Simulation summary

amorphous InGaZnO4 of low density (4.75 g/cm³), O atom (bonded to 2 In and 1 Ga; 2.82 Å from the defect) at an O vacancy (charge 0; the missing O was bonded to 2 Ga and 1 Zn; nearest metals Zn at 1.3 Å, Ga at 1.6 Å, Ga at 1.7 Å, Ga at 3.5 Å and In at 3.8 Å)
functional: LAK on r2SCAN geometries
remark: such values missed their lab check; a learned potential made the glass; the sign means little, as η is near 1
quadrupole coupling C_Q of ¹⁷O: 4.24 MHz